Computed values

At the DFT (r2SCAN) level, an In atom (bonded to 5 O at 2.06 to 2.19 Å) in amorphous InGaZnO4 of low density (5.53 g/cm³) (defect-free, quenched sample 8) (remark: such values missed their lab check, which had only other elements; a learned potential made the glass) shows a quadrupole coupling constant C_Q of ¹¹⁵In of 204 MHz and an asymmetry parameter η of the electric field gradient tensor of 0.86.